First-principles data

Al$_{2}$NP (space group P3m1), (11$\bar{2}$0) facet, 6.9 Å thick film by DFT (LDA) => calculated E$_{g}$^dir 1.568 eV
wurtzite ZnS (space group P6$_{3}$mc), (10$\bar{1}$0) facet, 6.7 Å thick film by DFT (LDA) (remark: doubtful: it includes the strain energy of another functional's geometry) => surface energy σ 0.6 J/m²